First-principles data

crystal & system & functional & remark & initial-state oxygen 1s core-electron binding energy minus its mean value in the film without defects [eV] & O 1s binding energy shift without final-state effects, relative to the same atom in the absence of the defect [eV] \\
\hline
reduced-density amorphous InGaZnO$_{4}$ (ρ = 5.53 g cm⁻³) & O atom (bonded to 2 In and 1 Ga; to 3 In and 1 Ga without the defect; 2.88 Å from the defect) at interstitial H (charge -1; as a hydroxyl; nearest metals Zn at 2.4 Å, Ga at 2.4 Å, Ga at 2.5 Å, Ga at 2.6 Å and In at 2.7 Å) & r2SCAN meta-GGA & not checked against measurements; a learned potential made the glass; metals trap two of the electrons, and in HSE06 such forms are almost never as stable as charge +1; includes a lasting rearrangement of the glass; without the cell's charged background, about 0.2 eV higher per unit of positive charge; with the core hole its sign may differ & -0.13 & -0.23 \\